DFT results

OH⁻-induced splitting of Ga(OH)2(H2O)-AsH2 (GaAs model cluster) at its Ga–As bond under aqueous conditions (etchant at 1 mol/L, no additional explicit waters, hydrolysis path) was studied in ωB97M-V/C-PCM//B3LYP-D4 (remark: this method missed its lab check; the metal has fewer neighbors than in many solids, so may react far more easily than its film; the metal may hold too few waters; with so few waters the barrier may be far off; ωB97M-V's barriers on metals are below measured ones), where its log10 of the Eyring rate per bond in s⁻¹ (25 °C, 1 mol/L of etchant) equals -3.2.

Within PBEsol on r2SCAN geometries, Ti diffusing by the vacancy mechanism in hexagonal AlV2C in P6_3/mmc (substituting for Al, as a complex with a vacant Al site) (remark: not checked against measurements; activation energies built on it missed their lab check) is found to have a migration barrier (within the (001) plane) of 1.01 eV and a top of the highest hop in which the guest moves (above the lowest guest-vacancy pair) of 1.01 eV.

An Au interstitial defect (Au_{i}) in AlAs (most stable configuration on the diffusion path) was studied in DFT (PBEsol) (remark: a rival form or path lies close; not checked against measurements), where its lowest principal value of the elastic dipole (positive if it expands the crystal) (charge +1, Fermi level at the valence band top) equals 7.2 eV, its middle principal value of the elastic dipole (positive if it expands the crystal) (charge +1, Fermi level at the valence band top) equals 8.7 eV and its highest principal value of the elastic dipole (positive if it expands the crystal) (charge +1, Fermi level at the valence band top) equals 8.7 eV.

one H substituting for O in amorphous In-Al-Zn oxide (In:Al:Zn = 3:1:2) (avg. over sites) was studied in HISS + transition-state theory with r2SCAN prefactors (remark: a learned potential made the glass; not checked against measurements; in r2SCAN it would probably ionise first at some sites), where its log10 of the lowest-barrier hop's rate per second (charge +1, H moves among the metals, at 100 °C) equals -6.0, its log10 of the lowest-barrier hop's rate per second (charge +1, H moves among the metals, at 250 °C) equals -0.4 and its log10 of the lowest-barrier hop's rate per second (charge +1, H moves among the metals, at 400 °C) equals 2.6.

a single Rh adatom at an A step (with a square microfacet), with Sn in every second site of its edge, of Rh(111) was studied in transition-state theory on r2SCAN+rVV10 with PBEsol's prefactor (remark: this method missed its lab check on barriers; the slab's magnetism may be an artefact; the added element's arrangement is assumed; the prefactor is assumed, and may be tenfold off), where its rate per path of descending the step by exchange (25 °C) equals 2e+10 s⁻¹, its rate per path of descending the step by exchange (100 °C) equals 5.9e+10 s⁻¹ and its rate per path of descending the step by exchange (250 °C) equals 2e+11 s⁻¹.

The F–Hf complex (F_{i}–Hf_{In}) in monoclinic ZnGaInO4 in P2/m (cation-ordered structure, In site coordinated by 6 O, average distance 2.19 Å, total magnetic moment 1 μB for q = +1 and 0 μB for q = 0, metastable configuration for q = 0) was studied in DFT (r2SCAN) (remark: this method missed its lab check), where its transition level above valence band (+1/0) equals 0.36 eV and its transition level below conduction band (+1/0) equals 1.43 eV.

Within DFT (PBEsol), the band of the Hf-N stretch of N bonded to two C and Hf (mixed with the rock of CH3 bonded to C; 3 modes per cell) at the reacting site after the step Si-H* + Hf(NEtMe)4 → Si-Hf(NEtMe)3* + HNEtMe on Si(100)-(2×1), with one H on each dimer atom (1.2 nm² cell) (remark: not checked against measurements; the product may have lower forms) is found to have an infrared intensity (per cell, field normal to the surface) of 3.2 km/mol.

P42/nmc-phase ZrO2 whose cation sites are 6.25% Sc and whose anion sites are 3.12% Cl (stress-free, Zr30Sc2O62Cl2 SQS supercell, one configuration) was studied in hybrid DFT (HSE06) (remark: the same calculation in r2SCAN+rVV10 missed its lab check; the tetragonal cell is distorted, and is tetragonal only on average; linear only in small fields; functionals disagree widely), where its mean static permittivity (at fixed strain) equals 33.2, its lowest principal static permittivity (at fixed strain) equals 19.8, its middle principal static permittivity (at fixed strain) equals 38.4 and its highest principal static permittivity (at fixed strain) equals 41.4.

Within HSE06 on r2SCAN geometries, a Zn atom (bonded to 4 O; 3.92 Å from the defect) at an O vacancy (charge 0; the missing O was bonded to 2 Ga and 1 Zn; nearest metals Zn at 1.5 Å, Ga at 1.6 Å, Ga at 1.8 Å, Ga at 3.1 Å and Ga at 3.3 Å) in amorphous Ga-Zn oxide (Ga:Zn = 2:1) (remark: such values missed their lab check; a learned potential made the glass) is found to have a quadrupole coupling C_Q of ⁶⁷Zn of 24.4 MHz.

Within PBEsol ΔSCF on r2SCAN+rVV10 geometries, a surface O atom (bonded to 2 Ta, and to Ti of the adsorbate; 2.6 Å below the adsorbate-free surface's top heavy atom) beside the adsorbed product of the step O-H* + Ti(OiPr)4 → O-Ti(OiPr)3* + iPrOH on a-Ta2O5 (4.7 OH/nm²) (coverage 0.79 × 10¹⁴ cm⁻²) (remark: its lab check passed, but had no case like this; one small patch, and a learned potential made the glass; the surface is metastable, as it has a lower form; the product may have lower forms) is found to have a core-level O 1s binding energy (from the vacuum level of the adsorbate-free surface, calibrated to one measured line) of 535.58 eV and a core-level O 1s binding-energy shift (relative to the substrate's own line) of 0.24 eV.

Within DFT (PBEsol), wurtzite AlN with In on 16.7% of the cation sites and La on 16.7% of the cation sites (stress-free, one quasi-random Al32In8La8N48 cell, single domain) (remark: not checked against measurements) is found to have a piezoelectric constant e33 of 1.30 C/m², a piezoelectric constant e31 of -0.61 C/m², a piezoelectric constant e15 of -0.53 C/m² and a piezoelectric constant e31,f of a clamped film of -1.09 C/m².

Within DFT (PBEsol), the band of the rock of CH3 bonded to C (mixed with the rock of CH2 bonded to C and Ru; the lower in wavenumber of 2 such; 2 modes per cell) at the reacting site after the step Ru(dmbd)(CO)3 → Ru(dmbd)(CO)2* + CO (dmbd = 2,3-dimethylbutadiene) on β-Si3N4(0001) with NH2 and NH coverages of 6.0 and 6.0 nm⁻² (cell covering 1.5 square nanometres) (remark: such values missed their lab check in r2SCAN+rVV10; the product may have lower forms) is found to have a harmonic wavenumber (intensity-weighted mean) of 955 cm-1.

A Cl atom (in Cl4Ta; bonded to Ta, and to In of the surface; Cl-Ta 2.55 Å, Cl-surface In 2.51 Å) of reacted TaCl5 (split into Cl4Ta (on In and O) and Cl (on In)) on bare bixbyite In2O3(111) (coverage 0.56 per nm²) was studied in PBEsol ΔSCF on r2SCAN+rVV10 geometries (remark: its lab check passed, but had no case like this; other products may be lower), where its core-level Cl 2p3/2 binding energy (from the vacuum level of the adsorbate-free surface, calibrated to one measured line) equals 204.10 eV.

Within optB88-vdW on rev-vdW-DF2 geometries, an ordered monolayer of the aminosilane C16H37NSi (O-H* + R-SiMe2(NMe2) → O-SiMe2R* + HNMe2, R = dodecyl) on hydroxylated wurtzite ZnO(0001), with 5.6 bridging OH per nm² (packing density 2.22 molecules/nm², 2 per supercell) (remark: this kind of calculation missed its lab check; the polar slab has an unscreened field; such changes were mostly too negative) is found to have a change in work function on coating (the step in the vacuum level, with no band bending) of 0.64 eV.

The H–O complex (H_{i}–O_{P}) in GaP (charge +1, spin 1/2, about Cs symmetry, nucleus: H with 1 O at 0.99 Å, part of the defect, 2.19 Å from the atom with the most spin) was studied in PBEsol on HSE06 geometries (remark: this charge is never the stable one), where its isotropic ¹H hyperfine coupling a equals -0.65 MHz, its axial ¹H hyperfine coupling b (A∥ = a + 2b) equals 18.3 MHz and its net spin on the atom (in its Voronoi cell) equals 0.218 electrons.

Within PBEsol ΔSCF on r2SCAN+rVV10 geometries, a surface Ti atom (bonded to 5 O, and to O of the adsorbate; 0.7 Å below the adsorbate-free surface's top heavy atom) beside intact adsorbed EtCOOH on clean anatase-TiO2(101) slab (coverage 0.86 × 10¹⁴ cm⁻²) (remark: its calibration, in a metal, may not carry over; less sure for a transition metal in a compound) is found to have a core-level Ti 2p3/2 binding energy (from the vacuum level of the adsorbate-free surface, calibrated to one measured line) of 463.10 eV.

the Wulff shape of non-polar orthorhombic (Pbcn) HfO2 (with water at a chemical potential of -1.0 eV from a free molecule's energy at 0 K, built from the faces (001), (010), (011), (100), (101), (110), (111)) was studied in r2SCAN+rVV10 (remark: not checked against measurements), where its area share of the (110) faces equals 36 %, its area share of the (111) faces equals 27 %, its area share of the (010) faces equals 5 % and its area share of the (011) faces equals 6 %.

An O atom (of a hydroxyl; neighbours In at 2.23 Å (which has 5 O), In at 2.25 Å (5 O), In at 2.29 Å (6 O); H at 0.993 Å; 0.99 Å from the defect) at interstitial H (charge +1; as a hydroxyl; nearest metals Zn at 2.3 Å, In at 2.6 Å, In at 2.7 Å, In at 2.8 Å and In at 3.0 Å) in amorphous In-Zn oxide (In:Zn = 2:1) was studied in r2SCAN with a full core hole (remark: such values missed their lab check; a learned potential made the glass), where its shift of the onset of the O K-edge absorption (relative to the same atom without the defect) equals 1.96 eV and its shift of the centroid of the O K-edge absorption (relative to the same atom without the defect) equals 1.13 eV.

Within DFT (r2SCAN), H at the Σ9 (114)[1-10] symmetric tilt grain boundary in fcc Ir (interstitial, 0.8 solute atoms per nm²) (remark: a lower structure may exist) is found to have a shortest H-Ir distance of 1.74 Å, a Bader charge of the H solute of -0.07 e and an expansion normal to the boundary, relative to the clean one of 0.02 Å.

Within hybrid DFT (HSE06), the Sn–Mg complex (SnC–MgC) in cubic diamond (C) (charge +1, spin 1/2, about Cs symmetry, nucleus: Mg with 9 C at 1.83 to 2.07 Å and 1 Sn at 2.26 Å, part of the defect, 3.71 Å from the atom with the most spin) (remark: the isotropic part lacks core polarization) is found to have a principal ²⁵Mg hyperfine value (smallest in size) of -0.87 MHz, a principal ²⁵Mg hyperfine value (middle in size) of 2.98 MHz and a principal ²⁵Mg hyperfine value (largest in size) of 3.20 MHz.

The O atom (of those within 4 Å) whose 1s level changes most at an O vacancy (charge +2) in amorphous oxide of In and Ga in the atomic ratio 1:5 was studied in r2SCAN with a full core hole (remark: such values missed their lab check; a learned potential made the glass; some sites aren't minima in HSE06; most sites include a lasting rearrangement of the glass), where its shift of the centroid of the O K-edge absorption (relative to the same atom without the defect, mean over the 4 sites where it's bonded to 2 In and 2 Ga) equals -0.19 eV and its shift of the centroid of the O K-edge absorption (relative to the same atom without the defect, mean over the 6 sites where it's bonded to 1 In and 2 Ga) equals -0.13 eV.

the reaction Ru(C2H5)Cp(CO)2* + O* → Ru(C2H5)(CO)2* + cyclo[CH(O)CHCHCHCH]* on Ru(10-15) precovered with 5.9 O per nm² (1.69 nm² of surface per periodic cell) was studied in rev-vdW-DF2 (remark: the barrier may be far too high, as the path may not begin at the reactant's lowest pose; the layer rearranges into a higher form than its reference, and a lower one may exist; the search may have missed a lower arrangement of the layer; a lower path, on which other bonds change too, may exist; the barrier may be too low, as DFT didn't follow the whole path; a lower path may have been missed; DFT didn't follow the whole path), where its Ru-C distance in the transition state (breaking bond) equals 2.17 Å, its C-O distance in the transition state (forming bond) equals 1.94 Å, its magnitude of the transition state's imaginary frequency (rigid slab) equals 437 cm-1, its net Bader charge on the adsorbate in the transition state equals -1.28 e and its zero-point correction to the forward barrier equals -0.04 eV.

An ordered monolayer of the amine C8H19N (R-NH2 → RNH2*, R = octyl) on unmodified GaN (10-10) surface (packing density 2.43 molecules/nm², 2 per supercell) was studied in BEEF-vdW on rev-vdW-DF2 geometries (remark: this kind of calculation missed its lab check; such changes were mostly too negative; protons moved, so the layer isn't quite the equation's product), where its change in work function on coating (the step in the vacuum level, with no band bending) equals -0.78 eV.

4H-SiC (space group P6₃mc) with 1.56% of the Si atoms replaced by O (7.6×10²⁰ cm⁻³) (neutral dopants in a periodic cell, on a hexagonal site adjacent to 4 C, pure-host r2SCAN lattice, site symmetry m, spin-orbit coupling excluded) was studied in LAK on r2SCAN geometries (remark: not checked against measurements; another form is close in energy, and other methods may prefer it; one dopant per cell can't show mixed charge states), where its number of free carriers per dopant in the host's bands equals 0.00.

Within PBEsol ΔSCF on r2SCAN+rVV10 geometries, a surface Ta atom (bonded to 3 N, and to O of the adsorbate; level with the adsorbate-free surface's top heavy atom; one of 3 alike) beside reacted iPrOH (split into C3H7O (on Ta) and H (on Ta)) on bare θ-TaN(0001), ending in Ta (coverage 1.12 × 10¹⁴ cm⁻²) (remark: its lab check passed, but had no case like this; the surface is metastable, as it has a lower form; its calibration, in a metal, may not carry over; other products may be lower) is found to have a core-level Ta 4f7/2 binding energy (from the Fermi level, calibrated to one measured line) of 22.85 eV.

Within r2SCAN+rVV10, Au(100) + 3.0 S/nm² (adsorbed on the bare surface) (simulation cell with a 1.34 nm² cross-section parallel to the surface) is found to have a mean Bader charge before the modification (surface Au bonded to 1 S of the added atoms) of -0.05 e, a mean Bader charge after the modification (surface Au bonded to 1 S of the added atoms) of 0.07 e, a mean length of the intact back bonds to Au before the modification (surface Au bonded to 1 S of the added atoms) of 2.891 Å and a mean length of the intact back bonds to Au after the modification (surface Au bonded to 1 S of the added atoms) of 2.914 Å.

Within hybrid DFT (HSE06), interstitial germanium close to the interface of a HfO2/SiO2 bilayer on (001)-oriented Si0.75Ge0.25 biaxially strained to the Si lattice constant (1.4 Å into the amorphous SiO2 from interface 4, the lower (001) face of Si0.75Ge0.25 against SiO2, bonded to 3 O at charge +2, bonded to 1 H + 1 O + 2 Si at charge 0) (remark: one site in one model; a metastable level; its depth differs with its charge; this method missed its lab check) is found to have a transition level above valence band of Si0.75Ge0.25 (+2/+1) of 0.09 eV, a transition level below conduction band of Si0.75Ge0.25 (+2/+1) of 0.82 eV, a transition level above valence band of amorphous HfO2 (+2/+1) of 3.60 eV, a transition level below conduction band of amorphous HfO2 (+2/+1) of 1.96 eV, a transition level above valence band of amorphous SiO2 (+2/+1) of 4.19 eV and a transition level below conduction band of amorphous SiO2 (+2/+1) of 3.29 eV.

Within r2SCAN with semicore states, a Ga atom (bonded to 4 O at 1.79 to 1.86 Å) in amorphous In-Ga-Zn-O (In:Ga:Zn = 3:2:1) (defect-free, melt-quenched sample 4) (remark: such values missed their lab check; a learned potential made the glass) is found to have a quadrupole coupling C_Q of ⁷¹Ga of 11.5 MHz.

An Ir-for-Al substitution (IrAl) in cubic Al3GaP4 in P-43m (alloy with ordered site occupancies) was studied in hybrid DFT (HSE06) (remark: spin-orbit coupling matters here, and is left out; less sure for a partly filled d or f shell), where its transition level above valence band (+2/+1) equals 0.32 eV, its transition level below conduction band (+2/+1) equals 1.99 eV, its transition level above valence band (+1/0) equals 0.89 eV, its transition level below conduction band (+1/0) equals 1.42 eV, its transition level above valence band (0/-1) equals 1.52 eV and its transition level below conduction band (0/-1) equals 0.79 eV.

The band of the torsion of OH bonded to Si (mixed with the Mo-C stretch of C bonded to Mo and O; one mode per cell) at the reacting site after the step Mo(CO)6 → Mo(CO)5* + CO on α-cristobalite SiO2(101) with 4.9 single silanols per nm² (1.6 nm² cell) was studied in rev-vdW-DF2 (remark: such values missed their lab check in r2SCAN+rVV10; the product may have lower forms; less sure, as it couples to atoms that were held), where its harmonic wavenumber equals 451 cm-1.

Within hybrid DFT (HSE06), a Ce-for-B substitution (CeB) in zinc-blende BP (remark: not checked against measurements) is found to have an emission width at 300 K (hole capture at charge 0) of 0.21 eV.

Within LAK on r2SCAN geometries, an O atom (bonded to 2 Ga and 1 Zn at 1.86 to 1.97 Å) in amorphous In-Ga-Zn-O (In:Ga:Zn = 10:1:1) (defect-free, melt-quenched sample 6) (remark: such values missed their lab check; a learned potential made the glass) is found to have a quadrupole coupling C_Q of ¹⁷O of 4.32 MHz.